γ-Nb4N3, Cd substitutional on Nb (5-fold site), substituted fraction x = 1/20 / rMS-RPBEl / electronic density of states near the Fermi level (within about 0.4 eV) 0.394 states/eV per atom
Cu5Se2O (P21/m), S substitutional on Se, substituted fraction x = 1/8 / DFT (PBEsol) / electronic density of states near the Fermi level (within about 0.4 eV) 0.381 states/eV per atom
Hf8C3N2 (C2/m) / r2SCAN+D3(BJ)+SOC / electronic density of states near the Fermi level (within about 0.4 eV) 0.379 states/eV per atom
Cd4Pt4Si3Ge (Pm) / DFT (r2SCAN) / electronic density of states near the Fermi level (within about 0.4 eV) 0.296 states/eV per atom / ΔH_mix relative to CdPtSi (Pnma) and CdPtGe (Pnma) -0.427 meV/atom
Ru-Co-Rh-Al compound Ru3CoRh2Al6 (Cmmm), Ir substitutional on Co, substituted fraction x = 1/4 / DFT (r2SCAN) / electronic density of states near the Fermi level (within about 0.4 eV) 0.429 states/eV per atom
Nb-V-Rh compound Nb2V3Rh (P63/mmc), Mo substitutional on vanadium, Mo doping level: 16.7% / DFT (r2SCAN) / electronic density of states near the Fermi level (within about 0.4 eV) 0.995 states/eV per atom
CrB-type ZrSi, Mn substitutional on Zr, substituted fraction x = 1/12 / DFT (PBEsol) / electronic density of states near the Fermi level (within about 0.4 eV) 0.372 states/eV per atom / spin polarization ratio near the Fermi energy 0.78 % / net spin magnetic moment per cell 3.017 μB / highest spin moment of any atom 3.016 μB
YSi2 (yttrium silicide) (P6/mmm) / M06-SX / electronic density of states near the Fermi level (within about 0.4 eV) 0.431 states/eV per atom